NaCaP in #216 / PBEsol+D3 / electron band mass 1.04 m0
ordered In₀.₆Al₀.₄Sb₀.₈As₀.₂ in #44 / PET-OMat-S (machine-learned potential) / Debye characteristic temperature from elastic data 223.7 K
Zr₈MnNi in #12 / r2SCAN / near-Fermi-level density of states (DOS, window half-width ≈ 0.2 eV) 1.099 states/eV per atom
MoCo4Al5 in P4/mmm / PET-OMat-S (machine-learned potential) / enthalpy of formation -0.50 eV atom⁻¹
Heusler TiCu₂Al, (111) biaxial strain, ε = -1.2% / MACE-MPA-0 (machine-learned potential) / ΔE vs. the undeformed cell 4.150 meV/atom / direction-averaged in-plane stress σip (positive for tension) -4.115 GPa
CoAgInBi in #31 / LDA / near-Fermi-level density of states (DOS, window half-width ≈ 0.2 eV) 0.556 states/eV per atom
HfMnRhFe in #111 / PBEsol / enthalpy of formation -0.28 eV atom⁻¹
MoSeTe in #8, (100) biaxial strain, ε = -1% / r2SCAN+rVV10 / longest Te bond length in the first coordination shell 2.716 Å / (100) out-of-plane strain 0.539 %